{"compound": "ScPb2NbO6", "space_group": "Amm2", "system": "neutral O vacancy (VO) (next to 1 Nb), 30-atom supercell, referenced to the pure elements", "method": "DFT (LDA)", "formation energy E_f [eV]": 5.66}
{"compound": "Co2NiSi6", "space_group": "C2/m", "system": "neutral Ni vacancy, 36-atom cell, from the pure elements", "method": "DFT (LDA)", "remark": "doubtful: it includes the strain energy of another functional's geometry", "formation energy E_f [eV]": 2.54}
{"compound": "NbWS4", "space_group": "P-6m2", "system": "neutral Nb vacancy (VNb), 24-atom supercell, referenced to the pure elements", "method": "PET-MAD-S 1.6 (machine-learned potential)", "remark": "doubtful: it includes the strain energy of another functional's geometry", "formation energy E_f [eV]": 5.90}
{"compound": "TiS2", "space_group": "I41/amd", "system": "neutral Ti vacancy, 24-atom cell, S-rich", "method": "rSCAN", "remark": "doubtful: it includes the strain energy of another functional's geometry", "formation energy E_f [eV]": 3.62}
{"compound": "SnSi2Ge3", "space_group": "P3m1", "system": "neutral Si-on-Ge antisite (SiGe) (next to 3 Si and 1 Sn), 24-atom supercell, referenced to the pure elements", "method": "vdW-DF-C09", "remark": "doubtful: it includes the strain energy of another functional's geometry", "formation energy E_f [eV]": 0.07}
{"compound": "TiMoSeTe3", "space_group": "P3m1", "system": "neutral Ti vacancy, 24-atom cell, from the pure elements", "method": "DFT (LDA)", "remark": "doubtful: it includes the strain energy of another functional's geometry", "formation energy E_f [eV]": 3.65}
{"compound": "Co2PtNi", "space_group": "Pmmm", "system": "neutral Ni-on-Co antisite, 32-atom cell, from the pure elements", "method": "PET-OMat-S (machine-learned potential)", "formation energy E_f [eV]": -0.01}
{"compound": "Sr2GaAl2Ge", "space_group": "Pmm2", "system": "neutral Ge vacancy, 24-atom cell, from the pure elements", "method": "optB88-vdW", "remark": "doubtful: it includes the strain energy of another functional's geometry", "formation energy E_f [eV]": 2.43}
{"compound": "ordered Ge0.5Si0.5O2", "space_group": "P2_1/c", "system": "neutral Ge-on-Si antisite (GeSi), 36-atom supercell, referenced to the pure elements", "method": "AM05", "remark": "doubtful: it includes the strain energy of another functional's geometry", "formation energy E_f [eV]": 3.31}
{"compound": "In2AlGaAs3Sb", "space_group": "Pm", "system": "neutral As-on-In antisite (AsIn) (next to 2 As and 2 Sb), 32-atom supercell, referenced to the pure elements", "method": "DFT-PBEsol", "remark": "doubtful: it includes the strain energy of another functional's geometry", "formation energy E_f [eV]": 1.22}
{"compound": "SnSi5C6", "space_group": "P3m1", "system": "neutral Si vacancy (VSi) (site 3 of 5), 48-atom supercell, referenced to the pure elements", "method": "DFT (LDA)", "remark": "doubtful: it includes the strain energy of another functional's geometry", "formation energy E_f [eV]": 7.28}
{"compound": "LuThAl6", "space_group": "P-6m2", "system": "neutral Al vacancy (12-fold site), 24-atom cell, from the pure elements", "method": "r²SCAN+SOC", "remark": "doubtful: it includes the strain energy of another functional's geometry", "formation energy E_f [eV]": 1.72}